gaseous Nb(O)Me3⁺, doublet, cation of: trimethyloxoniobium / ωB97X-D3(BJ) / largest ∠C–Nb–O: 107 degrees